RPBE on r2SCAN+rVV10 geometries predicts that a shorted capacitor of wurtzite AlN (0001) between O-ended RuO2(101) electrodes (8 cation planes thick, rutile RuO2 strained to fit the film, single domain, polarized from bottom to top, with one N moved from the film's outermost layer into the electrode at the bottom interface, one per 50 Å², neutral cell) (remark: not checked against measurements; an electrode reconstructed; the vacancy moved or changed its form; the defect may be spread over several sites) has an energy to remove that N from the film and insert it into the electrode of -0.94 eV.

RPBE on r2SCAN+rVV10 geometries gives a short-circuited RhAl(001)/Al0.67Sc0.33N(0001)/RhAl(001) capacitor with a wurtzite film and Rh-terminated electrodes (8 cation planes thick, ordered alloy with zigzag chains of the rarer cation, CsCl-type RhAl strained to fit the film, abrupt single-domain model, polarized from bottom to top, with one N moved from the film's outermost layer into the electrode at the top interface, one per 83 Å², neutral cell) (remark: not checked against measurements; the electrode is strained by up to 5.3%) an energy to remove that N from the film and insert it into the electrode of 3.52 eV.